crystal	space group	functional	CBM effective mass [m_e]
LaLu$_3$Al$_4$O$_{12}$	Im$\bar{3}$m, No. 229	r2SCAN meta-GGA	0.49
CsSrSb	P4/nmm	DFT (PBEsol)	0.22
C$_8$N$_4$H$_{24}$BrCl	P2$_1$, No. 4	r2SCAN meta-GGA	1.13
In$_3$AsSSe$_2$	Pmn2$_1$, No. 31	HISS	0.16